Calculated properties

Crystal & Space group & Case & Theory & Remark & Result \\
\hline
C$_2$Hf$_2$N$_3$Nb$_3$(100) surface & C2/m, no. 12 & 18.4 Å thin film & optB88-vdW & - & density of states within about 0.2 eV of the Fermi level 0.442 states/eV per atom \\
ScRu2Ga2 & P4/mbm & (100) surface, 14.1 Å film & r2SCAN & - & calculated band gap 0.00 eV \\
Ge$_2$La$_5$Sn & Fmmm, no. 69 & neutral La vacancy (V$_{La}$) (8-fold site), supercell of 32 atoms & HSE06 & - & density of states within about 0.4 eV of the Fermi level 0.705 states/eV per atom \\
D0c AlPt$_3$ & - & Ru replacing Al (Ru$_{Al}$), substituted fraction x = 1/8 & PBEsol & - & substitution energy 3.81 eV \\
V2Pt3 & I4/mmm & (110) surface, 7.6 Å film & MACE-MPA-0 (machine-learned potential) & - & surface energy 2.26 J/m² \\
Ba$_2$GePd & - & slab model of the (11-20) surface, ≈9-Å-thick layer with the outermost Pd substituted by Au, indices in the ordered crystal's lattice basis & GAM & - & work function 2.84 eV \\
Ge$_3$La$_2$Rh$_4$Si & P-4m2, no. 115 & Au replacing Rh (Au$_{Rh}$) (site 1 of 3), substituted fraction x = 1/16 & MS-B86bl & doubtful: it includes the strain energy of another functional's geometry & substitution energy 0.91 eV \\
Ga$_2$IrLaPd & P4/nmm, no. 129 & neutral Ga vacancy (V$_{Ga}$) (5-fold site), 30-atom cell, μ$_i$ = μ$_i$(pure element) & HSE06 & doubtful: it includes the strain energy of another functional's geometry & defect formation energy 1.94 eV \\
CoGe$_2$Zr$_3$(001) surface & Pnma, no. 62 & 5.2 Å thin film & LDA & doubtful: it includes the strain energy of another functional's geometry & surface energy 1.87 J/m² \\
Cd6Te5Se & I222 & - & MACE-MPA-0 (machine-learned potential) & - & volume 31.3 Å³ per atom \\
A15 Nb3Si & Pm-3n & - & r2SCAN+SOC & - & density of states within about 0.4 eV of the Fermi level 1.018 states/eV per atom \\
Al$_2$FePd & P4/mmm, no. 123 & - & SevenNet-l3i5 (machine-learned potential) & - & lowest optical phonon at the zone centre (negative if imaginary) 123.1 cm⁻¹ \\